Simulation summary

Compound  Space group  System  Method  Remark  Result  lab value
tetragonal Pd6InSb  #123  In_Sb (q = 0), 32-atom cell  HISS  -  density of states within about 0.4 eV of the Fermi level 0.296 states/eV per atom  -
orthorhombic NaSnBr3  #36  nanosheet, 1 layer  TASK  -  electron affinity 3.00 eV  -
CdHg5S2Se4  P1  -  GGA-PBEsol  -  energy of mixing from Cd3SSe2 and Hg3SSe2 in the Cc structure 0.097 meV/atom  -
tetragonal Y3PdAg2  #123  -  PET-MAD-S 1.6 (machine-learned potential)  -  bulk modulus 70 GPa  -
orthorhombic La3ScO6  #38  (010) facet, 18.7 Å film  optPBE-vdW  doubtful: it includes the strain energy of another functional's geometry  surface energy 1.57 J/m2  -
clinopyroxene NaScGe2O6  -  (001) facet, 8.0 Å film  HSE  -  mean distance to the nearest neighbour 1.803 Å; distance between the film's outermost nuclei 7.723 Å; shortest distance between two atoms 1.667 Å  -
tetragonal HfFe2Al  #123  Hf_Al (q = 0), 32-atom cell, from the pure elements  SevenNet-0 (machine-learned potential)  -  formation energy 0.14 eV  -
monoclinic ordered Cd0.8Zn0.2S0.6Se0.4  #8  (010) facet, 6.2 Å film  vdW-DF-cx  doubtful: it includes the strain energy of another functional's geometry  surface energy 0.55 J/m2  -
BiAs3  R-3m  -  GGA-PBEsol  -  volume 25.3 Å³/atom  -
tetragonal Ti2FeIr  #123  -  MS0  -  density of states within about 0.4 eV of the Fermi level 0.597 states/eV per atom; spin polarisation near the Fermi level 32.31 %; largest spin moment on one atom 1.287 μB  -
trigonal ordered In0.875Ga0.125Se  #156  -  B1WC  -  computed widest gap near the Fermi level 1.018 eV; computed gap between filled and empty levels 1.018 eV  -
tetragonal Cs2PtF4Cl2  #139  (100) facet, 7.0 Å film  HSE12  -  computed smallest direct gap 4.391 eV  -
orthorhombic ScIrGa  #62  -  r²SCAN+SOC  -  density of states within about 0.4 eV of the Fermi level 0.502 states/eV per atom  -
hexagonal CaCuBi  #186  (10-10) facet, 15.9 Å film  GGA-PBEsol  -  surface energy 1.01 J/m2  -
gamma-TeO2  #19  vanadium incorporated on the Te sublattice, 1 in 8  HSE  doubtful  computed widest gap near the Fermi level 2.979 eV  undoped TeO2 (P41212): optical gap 3.5 eV
monoclinic BaZrSiO5  #15  H_i (q = 0), 32-atom cell  r²SCAN  doubtful: differences from other cells or methods may come from unequal k-meshes, smearings or other settings  largest spin moment on one atom 0.544 μB  -